Computed values

When CoGa3(111)/CaI2(0001) is calculated with r2SCAN+rVV10 with HSE06 band edges (remark: this method failed a lab check: a barrier's change between two metals on one substrate), the n-type Schottky barrier height is 1.24 eV and the p-type Schottky barrier height is 3.04 eV.
When the scheelite-type CaWO4(001)/Cr(110) interface is calculated with r2SCAN+rVV10 with HSE06 band edges, the n-type Schottky barrier height is 1.15 eV.
We ran r2SCAN+rVV10 with HSE06 band edges on Pd3Te2(010)/MgAl2O4(110) (remark: this method failed a lab check: a barrier's change between two metals on one substrate) and found that its n-type Schottky barrier height is 3.56 eV and its p-type Schottky barrier height is 3.71 eV.
When Ti5Si4(001)/monoclinic HfO2(11-1) is calculated with r2SCAN+rVV10 with HSE06 band edges (remark: this method failed a lab check: a barrier's change between two metals on one substrate), the n-type Schottky barrier height is 1.41 eV and the p-type Schottky barrier height is 4.25 eV.